Simulation summary

We ran DFT (r2SCAN) on IrMg3Pt2Y3(10-10) in P-62m, #189 (slab thickness = 18.9 Å) and found that its electron work function is 3.10 eV.
We ran DFT (r2SCAN) on Sn_Ga (site 1 of 3) in ordered Ga0.875Al0.125As in Fmm2, #42 (1 of 21 replaced) and found that its lattice constant a is 8.060 Å, its cell length b is 16.14 Å, its c lattice constant is 11.41 Å, its ⟨dNN⟩ (dopant site, 4-fold coordination) is 2.617 Å and its change in average atomic volume is 1.934 %.
When GaNb(001) in I4_1/amd, #141 (slab thickness = 4.9 Å) is calculated with DFT-LDA, the mean density of states in a window of roughly ±0.2 eV centred on EF is 0.357 states/eV per atom.
When O8U3 in P-31m, #162 is calculated with DFT (r2SCAN), the maximum spin magnetic moment on a single atom is 1.186 μB.
When a sheet of YI3 in R-3 (1 layer) is calculated with SCAN+rVV10, the cleavage energy is 0.15 J/m^2.
When spinel GeMg2O4 is calculated with r²SCAN50, the theoretical largest spacing between adjacent energy levels near the Fermi level is 9.324 eV and the theoretical E_gap (HOMO-LUMO) is 9.324 eV. In experiments on GeMg2O4 (spinel, Fd-3m), the optical gap is 5.1 eV (film, spectroscopic ellipsometry).
We ran hybrid DFT (HSE06) on the (010) surface of Be2CdSe3 in Fdd2 (17.4 Å film) and found that its VBM depth below vacuum is 6.23 eV.
We ran r²SCAN+SOC on neutral Pt_Hf in HfPd2Pt in Cmcm, #63 (supercell of 32 atoms) and found that its mean density of states in a window of roughly ±0.4 eV centred on EF is 0.397 states/eV per atom.
When neutral V_Ag (site 4 of 4) in Ag7Al in P-1, #2 (Ag-rich limit, 24-atom supercell) is calculated with DFT (PBEsol), the defect formation enthalpy ΔHf is 0.92 eV.
When AgGa2Pd8(110) in C2/m, #12 (slab thickness = 3.8 Å) is calculated with DFT-LDA (remark: doubtful: it includes the strain energy of another functional's geometry), the surface formation energy is 2.04 J/m^2.
We ran r²SCAN+SOC on Pd2SnY(10-10) in P6_3/mmc, #194 (slab thickness = 7.8 Å) and found that its surface formation energy is 1.52 J/m^2.
When In2ScZn(001) in Cmcm, #63 (slab thickness = 7.4 Å) is calculated with hybrid DFT (HSE06), the theoretical Eg is 0.00 eV.
We ran DFT (PBEsol) on Ag5CuNiZn in Pmmm, #47 and found that its formation energy from the elements is 0.08 eV per atom.
When CuGe2SrZn(100) in P4/nmm, #129 (slab thickness = 8.6 Å) is calculated with DFT-LDA (remark: doubtful: it includes the strain energy of another functional's geometry), the surface formation energy is 1.16 J/m^2.
We ran hybrid DFT (HSE06) on Ga_Sn in a sheet of S4SnZr (1 of 6 replaced) and found that its electron work function is 7.17 eV.
We ran r²SCAN-L on Au3V in P4/nmm, #129 and found that its theoretical Eg is 0.00 eV.
We ran hybrid DFT (HSE06) on Ag10Au2AlSn3 in P4mm (middle pair) (remark: doubtful: it includes the strain energy of another functional's geometry) and found that its pair interaction energy E_int (negative values indicate attraction) is 0.143 eV.
When a neutral Li interstitial in SnGe in Cm (36-atom cell, Sn-rich) is calculated with DFT (PBEsol), the defect formation enthalpy ΔHf is -0.42 eV.
When monoclinic Pt3Si(010) (slab thickness = 11.7 Å) is calculated with hybrid DFT (HSE06), the theoretical Eg is 0.00 eV.
When Al_Co in CoCuPdSn in P3m1, #156 (1 of 9 replaced) is calculated with r²SCAN+rVV10 (remark: doubtful), the substitutional energy is -1.40 eV.
We ran PBEsol+DMFT on neutral V_Ni in CoNiP4W2 in P-3m1, #164 (supercell of 32 atoms) and found that its largest lasting magnetic moment of any d shell in the paramagnetic regime is 0.100 μB and its max. d-shell μ_inst is 1.312 μB.
We ran DFT-LDA on Se substituting for Si in 1T-SiTe2 in P-3m1 (25% Se) and found that its mean density of states in a window of roughly ±0.4 eV centred on EF is 0.432 states/eV per atom.
We ran DFT (r2SCAN) on Cu2NiPd(11-20) in R-3m, #166 (slab thickness = 7.8 Å) and found that its magnetic moment per atom is 0.12 Bohr magnetons per atom.
When neutral V_W (site 2 of 3) in Se2W in P-6m2, #187 (Se-rich limit, 36-atom supercell) is calculated with r²SCAN+rVV10 (remark: doubtful), the defect formation enthalpy ΔHf is 3.24 eV.
When P substituting for O (site 1 of 4) in Sr2GeO4 in P21/c (1 in 16) is calculated with DFT (PBEsol), the substitutional energy is 5.69 eV.
We ran hybrid DFT (HSE06) on BrF2HgRb(110) in P2_1/m, #11 (slab thickness = 3.9 Å) and found that its conduction band minimum below the vacuum level is 3.37 eV.
When a nanosheet of ordered ZrSe0.5Te1.5 in P-3m1, #164 (layer count 1) is calculated with MS-B86bl, the electron work function is 4.84 eV.
When Co_Fe (site 1 of 4) in Fe7Ni6Pt in P4/mmm, #123 (with 14.3% cobalt) is calculated with DFT (r2SCAN), the mean density of states in a window of roughly ±0.4 eV centred on EF is 0.640 states/eV per atom, the spin polarisation in the vicinity of the Fermi level is -56.31 %, the total spin magnetic moment of the cell is 23.33 μB and the maximum spin magnetic moment on a single atom is 2.941 μB.
When the (010) surface of SnGe2Se2Te in Cmc21 (9.1 Å film) is calculated with DFT (PBEsol), the surface formation energy is 0.12 J/m^2.
When Ag3Au2 in I4/mmm, #139 is calculated with SCAN+rVV10, the mean density of states in a window of roughly ±0.4 eV centred on EF is 0.237 states/eV per atom.
We ran revTPSS on neutral H_i in MgSe2TeZn2 in P2_1, #4 (supercell of 24 atoms) (remark: doubtful) and found that its total spin magnetic moment of the cell is 0.368 μB and its maximum spin magnetic moment on a single atom is 0.067 μB.
When C_P (site 1 of 2) in MgPPt in Pmc2_1, #26 (1 of 8 replaced) is calculated with HISS, the mean density of states in a window of roughly ±0.4 eV centred on EF is 0.142 states/eV per atom.